{"formula": "amorphous HfO2 with 6.7 OH per nm²", "case": "dimethylbis(methylcyclopentadienyl)hafnium adsorbed on a full inhibitor layer of acetylacetone (enol) (bound by Hacac + OH* → C5H7O2* + H2O; 3.3 per nm²), 1.19 nm² cell, gas at 10 Pa", "xc": "transition-state theory on optB88-vdW//r2SCAN+rVV10", "remark": "not checked against measurements; one patch of a glass that a learned potential made; with estimated vibrations", "log10 of the equilibrium site occupancy (fraction of sites) by the intact molecule at 250 °C, neglecting reactions": -6.2}
{"formula": "amorphous SiO₂ with 4.1×10¹⁴ OH/cm²", "case": "MoCl5 adsorbed on a full inhibitor layer of phenol (bound by phenol + OH* → C6H5O* + H2O; 4.1 per nm²), less one molecule per cell,, supercell area 1.45 nm², p_gas = 10 Pa", "xc": "transition-state theory on r2SCAN+rVV10", "remark": "not checked against measurements; one patch of a glass that a learned potential made; the slab has a lower form; with estimated vibrations", "log10 of the equilibrium site occupancy (fraction of sites) by the intact molecule at 400 °C, neglecting reactions": -8.1}
{"formula": "W(110) with a (2×1) array of threefold-coordinated O adatoms at a coverage of 0.5 ML", "case": "HfCl4 adsorbed on a full inhibitor layer of butanethiol (bound by BuSH → C4H9S* + ½ H2; 5.3 per nm²), less one molecule per cell,, supercell area 1.70 nm², p_gas = 10 Pa", "xc": "transition-state theory on rev-vdW-DF2//r2SCAN+rVV10", "remark": "not checked against measurements; the adsorbed precursor has a lower state, perhaps behind a barrier; the reference layer relaxed to a lower form; with estimated vibrations", "log10 of the equilibrium site occupancy (fraction of sites) by the intact molecule at 250 °C, neglecting reactions": -9.2}
{"formula": "clean TiN (100) facet", "case": "tricarbonyl(trimethylenemethane)ruthenium adsorbed on a full inhibitor layer of acetone (bound by acetone → C3H5O* + ½ H2; 3.4 per nm²), supercell area 1.78 nm², p_gas = 10 Pa", "xc": "transition-state theory on r2SCAN+rVV10", "remark": "not checked against measurements; its electronic state is in doubt; with estimated vibrations", "log10 of the equilibrium site occupancy (fraction of sites) by the intact molecule at 250 °C, neglecting reactions": -9.4}